First-principles data

InZrSc [No. 107], (100) surface plane, thickness t = 4.9 Å by r2SCAN meta-GGA => surface energy σ 1.6 J m-2
TiVGe [Pnma], (001) surface, 8.0 Å film by DFT (PBEsol) => surface energy σ 2.6 J m-2
ZnIr<sub>3</sub>V<sub>2</sub> [No. 123], Al<sub>Zn</sub> defect, sublattice concentration 1/4 by rev-vdW-DF2 (remark: doubtful: it includes the strain energy of another functional's geometry) => substitution energy -1.2 eV
SnSi<sub>6</sub>Ge<sub>7</sub> [No. 8], V<sub>Ge</sub> (q = 0) defect (site 4 of 7), 42-atom cell, chemical potentials of the pure elements by r2SCAN+rVV10+SOC (remark: doubtful: it includes the strain energy of another functional's geometry) => formation energy E<sub>f</sub> 2.3 eV
NiNa<sub>2</sub>H<sub>4</sub> [No. 139], V<sub>Na</sub> (q = 0) defect, periodic cell with 35 atoms by DFT (PBEsol) => DOS near E<sub>F</sub> (about ±0.4 eV) 0.142 states/eV per atom
In3GaScAlP6 [C2] by r2SCAN meta-GGA => harmonic mean of the directional hole effective masses 0.448 mₑ, optical transition energy (median) 4.273 eV, energy relative to the composition-weighted average of In<sub>3</sub>GaAl<sub>2</sub>P<sub>6</sub> and In<sub>3</sub>GaSc<sub>2</sub>P<sub>6</sub> in their C222 forms 1.798 meV/atom
Zr2MoSi6 [C222], neutral Zr vacancy, 36-atom cell by DFT (PBEsol) => DOS near E<sub>F</sub> (about ±0.4 eV) 0.349 states/eV per atom
TiTa<sub>2</sub>C<sub>3</sub> [No. 47], N<sub>C</sub> defect (site 2 of 4), doped with 4.17% nitrogen by r2SCAN meta-GGA => cell parameter a 3.127 Å, unit cell dimension b 4.415 Å, unit-cell edge length c 9.383 Å, mean distance between the dopant and its 6 nearest neighbours 2.259 Å, relative change in volume per atom -0.135 %